Calculated properties

## zinc-blende GaAs (space group F-43m), S on As's site next to a vacancy of Ga, charge -1, spin 1/2, about Cs symmetry, nucleus: S with 3 Ga at 2.37 Å, part of the defect, 3.93 Å from the atom with the most spin
DFT-HSE06 results
remark: the isotropic part lacks core polarization
³³S principal hyperfine coupling constant of smallest magnitude: 0.04 MHz
intermediate-magnitude principal value of the ³³S hyperfine tensor: -0.84 MHz
largest-magnitude principal component of A(³³S): -0.98 MHz

## monoclinic HfO2 (space group P21/c), S on O's site next to Sn on Hf's site, charge -1, spin 1/2, on the O site with 3 Hf at a mean 2.08 Å, about C1 symmetry, nucleus: S with 1 Sn at 2.38 Å, 3 Hf at 2.39 to 3.06 Å and 1 O at 2.69 Å, part of the defect, 2.38 Å from the atom with the most spin
DFT-HSE06 results
remark: this charge is never the stable one; the isotropic part lacks core polarization
³³S principal hyperfine coupling constant of smallest magnitude: 28.7 MHz
intermediate-magnitude principal value of the ³³S hyperfine tensor: 29.0 MHz
largest-magnitude principal component of A(³³S): 74.7 MHz

## BN (space group F-43m), O on N's site next to S on N's site, charge +1, spin 1/2, about Cs symmetry, nucleus: S with 4 B at 1.70 to 1.79 Å, part of the defect, 1.7 Å from the atom with the most spin
DFT-HSE06 results
remark: this charge is never the stable one; the isotropic part lacks core polarization
³³S principal hyperfine coupling constant of smallest magnitude: -13.5 MHz
intermediate-magnitude principal value of the ³³S hyperfine tensor: -13.6 MHz
largest-magnitude principal component of A(³³S): -15.9 MHz

## 4H-SiC (space group P63mc), S on C's site next to interstitial C, 4H polytype, charge +1, spin 1/2, on the hexagonal site of C, about C1 symmetry, nucleus: S with 4 Si at 2.14 to 2.20 Å, part of the defect, 2.68 Å from the atom with the most spin
DFT-HSE06 results
remark: the isotropic part lacks core polarization
³³S principal hyperfine coupling constant of smallest magnitude: 21.5 MHz
intermediate-magnitude principal value of the ³³S hyperfine tensor: 21.5 MHz
largest-magnitude principal component of A(³³S): 26.7 MHz

## 2H-aluminum nitride, S–Zr complex (S_{N}–Zr_{Al}), charge +1, spin 1/2, about Cs symmetry, nucleus: S with 3 Al at 2.20 Å and 1 Zr at 2.44 Å, part of the defect, 2.44 Å from the atom with the most spin
DFT-HSE06 results
remark: the isotropic part lacks core polarization
³³S principal hyperfine coupling constant of smallest magnitude: -8.92 MHz
intermediate-magnitude principal value of the ³³S hyperfine tensor: -10.5 MHz
largest-magnitude principal component of A(³³S): -12.2 MHz

## β-gallium(III) oxide (space group C2/m, no. 12), In–S complex (In_{Ga}–S_{O}), charge +1, spin 1/2, on the O site with 3 Ga at a mean 1.91 Å and the Ga site with 6 O at a mean 2.00 Å, about C1 symmetry, nucleus: S with 2 Ga at 2.23 to 2.34 Å, 1 O at 2.39 Å and 1 In at 2.53 Å, part of the defect and with the most spin
DFT-HSE06 results
remark: this charge is never the stable one; the isotropic part lacks core polarization
³³S principal hyperfine coupling constant of smallest magnitude: 58.7 MHz
intermediate-magnitude principal value of the ³³S hyperfine tensor: 59.6 MHz
largest-magnitude principal component of A(³³S): 203 MHz